Calculated properties

According to HSE, Fe on Hf's site in monoclinic HfO2 (P21/c) (charge -1, spin 5/2, about C1 symmetry, nucleus: O with 3 Hf at 2.11 to 2.19 Å and 1 Fe at 2.30 Å, 2.3 Å from the atom with the most spin) has a ¹⁷O HFC principal value Aii (lowest in magnitude) of -4.79 MHz, a ¹⁷O principal hyperfine coupling constant (middle by magnitude) of -4.90 MHz, a principal component of A(¹⁷O) with the largest absolute value of -10.5 MHz and a core contribution to the ¹⁷O Fermi contact term of 1.15 MHz.